- α-cristobalite SiO₂(101) surface with 4.9 single silanols/nm², etch step (*O)3Si(NH2) + HF(g) + H2O(g) → (*O)3SiF + H2O(g) + NH3(g) (HF replacing NH2, with H2O as the proton's relay), A_cell = 1.63 nm²: r2SCAN+rVV10 (remark: this method missed its lab check on barriers) activation barrier (from the adsorbed state) 0.46 eV, transition-state energy (relative to the separated reactants) -0.90 eV, reverse barrier (from the adsorbed products) 1.02 eV, overall barrier (largest rise from any state to a later one, desorption included) 1.30 eV